## Al7PSb6 (space group No. 119), uniaxial [100] strain of +0.5%
HSE06 results
c-axis lattice parameter: 42.35 Å
ρ_calc: 4.027 g/cm3
mean nearest-neighbour distance: 2.617 Å
shortest P–neighbor distance in the first coordination shell: 2.474 Å
longest P bond length in the first coordination shell: 2.480 Å
average Poisson strain: -0.126 %

## RuRhCo2Al4 (space group I4/mmm), -1.5% biaxial strain in the (001) plane
PBEsol results
volume per atom: 12.0 Å³/atom